| Formula | Symmetry | Theory | Minimum optical phonon frequency ω_min at the Γ point (imaginary modes negative) [cm⁻¹] |
|---|---|---|---|
| CaBeAsH | P3m1 | SevenNet-0 (machine-learned potential) | 140.7 |